We ran AM05 on TiMo₃ [Fm3̄m, no. 225] and found that its density of states within about 0.4 eV of the Fermi level is 0.790 states/eV per atom and its energy of mixing from Mo and Ti in the Im-3m structure is -140.7 meV/atom.